Simulation summary

compound; space group; method; remark; ΔE_f [eV per atom]; measured
CsTe; Pbam; DFT-LDA; -; -1.03; -
Se2 Te1; P4_12_12, No. 92; OFR2; -; 0.10; -
L12 Cu3Al; Pm-3m; HSE; -; -0.18; Cu3Al (phase not stated): formation enthalpy -16.8 kcal/mol (298 K)
Ta5 W1; C2/m, No. 12; HSE; -; -0.04; -
CrSn2; P6222; GGA-PBEsol; not the ground state; 0.35; -
Cd1 Se1 Te3 Zn3; Pmm2, No. 25; HSE; -; -0.65; -
Au1 Ge1 Zn1; F-43m, No. 216; r2SCAN+SOC; -; -0.08; -
Mo2 S5 Se1 Ti1; Cm, No. 8; vdW-DF-cx; doubtful: it includes the strain energy of another functional's geometry; -1.10; -
Ag1 Bi1 Sn1; F-43m, No. 216; GGA-PBEsol; -; 0.03; -
Sc3 Sn1 Te2; Immm, No. 71; PET-OMAD-S (machine-learned potential); -; -1.06; -
Ga1 In1 N4 Y2; Amm2, No. 38; r²SCAN; -; -0.89; -
La6 S12 Te1; R-3, No. 148; HSE; -; -1.84; -
Ba1 Ca1 N2 Sb2; P-4m2, No. 115; PET-MAD-S 1.6 (machine-learned potential); -; -0.37; -
Ga4NP2Sb; Pmm2; GGA-PBEsol; -; -0.13; -
Hg4 Se2 Te3 Zn1; I-4m2, No. 119; r²SCAN; -; -0.28; -
Sc2InAlN4; Pm; SevenNet-l3i5 (machine-learned potential); -; -1.14; -
Cd2 Mg1 Se1 Te2; Imm2, No. 44; r²SCAN; -; -0.81; -
Au3 Ba2 Ge1; Pmm2, No. 25; PET-MAD-S 1.6 (machine-learned potential); -; -0.78; -
Mo2 Ru1; Fd-3m, No. 227; RPA@r2SCAN; -; 0.35; -
Br6 Cd1 Ti1; R-3, No. 148; r2SCAN+rVV10; -; -1.40; -
Pd1 Zn2; Fm-3m, No. 225; GGA-PBEsol; -; -0.18; -
TiNbNi8Ga2; P-1; r²SCAN; -; -0.30; -
Al4 Ga1; I4/m, No. 87; MACE-MPA-0 (machine-learned potential); -; 0.01; -
B2 Cu2 Mg1; I4/mmm, No. 139; RPA@r2SCAN; -; 0.12; -
Cd1 Mg1 Te4 Zn2; I-4, No. 82; rev-vdW-DF2; doubtful: it includes the strain energy of another functional's geometry; -0.52; -
Bi1 K2 Se4 Y1; P2/m, No. 10; r²SCAN; -; -1.49; -
Al1 As2 Ga2 In3 P4; C2, No. 5; PET-OMAD-S (machine-learned potential); -; -0.29; -
Cd1 Hg1 S2; Pmc2_1, No. 26; PET-OMat-S (machine-learned potential); -; -0.38; -
Ge1 La1 P1 Te2 Y3; Pm, No. 6; r²SCAN; -; -1.65; -
Ge1 Mo3; P4/mmm, No. 123; PET-OMAD-S (machine-learned potential); -; 0.08; Ge1 Mo3 (Pm-3n): formation enthalpy -21 kJ/mol, or -0.0544 eV/atom
Br2 Cl1 Cu2 Hg1 I1; P1, No. 1; PET-OMAD-S (machine-learned potential); -; -0.44; -
Cu1 Hf1 Rh1 Si2; I-4m2, No. 119; PET-OMat-S (machine-learned potential); -; -0.67; -